HSE06 run on Zr2Sn [I4/mcm], (101) surface, 4.4 Å film (remark: doubtful: it includes the strain energy of another functional's geometry) finished: specific surface energy = 1.6 J m⁻²
BLYP run on Ni2As(111) surface [Fm-3m], 15.6 Å thin film (remark: doubtful: it includes the strain energy of another functional's geometry) finished: specific surface energy = 0.6 J m⁻²
r2SCAN-L run on Ga3Bi(0001) surface [P63/mmc], 6.9 Å thin film (remark: doubtful: it includes the strain energy of another functional's geometry) finished: specific surface energy = 0.3 J m⁻²
r2SCAN run on NiCu(001) surface [C2/m], 8.5 Å thin film (remark: doubtful: it includes the strain energy of another functional's geometry) finished: specific surface energy = 2.0 J m⁻²
r2SCAN+SOC run on Pd2Cu2Sn(001) surface [C2/m], 13.6 Å thin film (remark: doubtful: it includes the strain energy of another functional's geometry) finished: specific surface energy = 1.6 J m⁻²
r2SCAN run on ScPdSi [P-6m2], (11-20) surface, 4.2 Å film finished: specific surface energy = 1.7 J m⁻²
optPBE-vdW run on BaPd2Ga [R-3m], (11-20) surface, 8.8 Å film (remark: doubtful: it includes the strain energy of another functional's geometry) finished: specific surface energy = 0.8 J m⁻²
PBEsol run on ScCoNiGe2(100) surface [I-4m2], 3.8 Å thin film finished: specific surface energy = 1.6 J m⁻²
PET-OMat-S (machine-learned potential) run on CoPtPdNi(100) surface [I-4m2], 7.5 Å thin film finished: specific surface energy = 1.9 J m⁻²
PBEsol run on Hf2Co4Ga3 [C2/m], (010) surface, 6.4 Å film finished: specific surface energy = 1.8 J m⁻²
MACE-MPA-0+D3(BJ) (machine-learned potential) run on GaAl4N2P3 [I-4m2], (100) surface, 3.6 Å film finished: specific surface energy = 1.1 J m⁻²
PET-OMat-S (machine-learned potential) run on ZrV2Ga4(101) surface [I4/mmm], 4.0 Å thin film finished: specific surface energy = 1.3 J m⁻²
r2SCAN run on CdHgZnTe3 [P3m1], (11-20) surface, 6.7 Å film finished: specific surface energy = 0.2 J m⁻²
BEEF-vdW run on CsLiZrF6(11-20) surface [P312], 8.2 Å thin film (remark: doubtful: it includes the strain energy of another functional's geometry) finished: specific surface energy = 0.5 J m⁻²
SevenNet-0 (machine-learned potential) run on Ta3Mo4Cr(110) surface [P4/mmm], 4.5 Å thin film finished: specific surface energy = 2.4 J m⁻²
r2SCAN+rVV10+SOC run on TaRuAu(110) surface [I4mm], 11.7 Å thin film finished: specific surface energy = 2.4 J m⁻²
PBEsol run on UBC(100) surface [Cmcm], 3.6 Å thin film finished: specific surface energy = 2.7 J m⁻²
r2SCAN run on Ba4SnP(101) surface [P4/mmm], 18.2 Å thin film finished: specific surface energy = 0.4 J m⁻²
PBEsol run on NaLi4NBr2(11-20) surface [R-3m], 7.6 Å thin film finished: specific surface energy = 0.3 J m⁻²
MACE-MPA-0 (machine-learned potential) run on HfGeO4(100) surface [P-421m], 4.6 Å thin film finished: specific surface energy = 0.8 J m⁻²
SevenNet-0 (machine-learned potential) run on Au2GeSb(11-20) surface [R-3m], 5.9 Å thin film finished: specific surface energy = 0.3 J m⁻²
PBEsol+D3 run on CsO2Cl(100) surface [Cmcm], 16.2 Å thin film (remark: doubtful: it includes the strain energy of another functional's geometry) finished: specific surface energy = 0.4 J m⁻²
HSE06 run on W2IrRh(100) surface [I4/mmm], 9.7 Å thin film (remark: doubtful: it includes the strain energy of another functional's geometry) finished: specific surface energy = 3.7 J m⁻²
SevenNet-0 (machine-learned potential) run on Y2CS(11-20) surface [P63/mmc], 3.7 Å thin film finished: specific surface energy = 1.1 J m⁻²